DFT results

We ran r2SCAN+rVV10 on a surface O atom (bonded to 2 Hf, and to C of the adsorbate; level with the adsorbate-free surface's top heavy atom) beside intact adsorbed CO2 on clean (-111) face of HfO2 in the monoclinic phase (adsorption density 0.76 nm⁻²) and found that its shortest O–Hf bond length is 2.13 Å, its maximum bond distance r_max(O–Hf) is 2.29 Å and its r(O_surf–C_ads) is 1.34 Å.